r2SCAN+U gives CrNi8Ge7Te8O48 [C2] a theoretical Eg^SOC of 1.13 eV.